bare Co(0001), N atom (bonded to 2 C and Si, and to Co of the surface) of intact adsorbed SiMe3(NMe2), coverage 1.19 per nm²
functional: r2SCAN on r2SCAN+rVV10 geometries
Bader atomic charge q(N) in the electronic ground state: -1.44 e
final-state Bader charge of N, including the core-hole charge: -1.30 e
extra electrons in the adsorbate's Bader volumes with the core hole relative to the ground state (overestimate of charge transfer): 0.39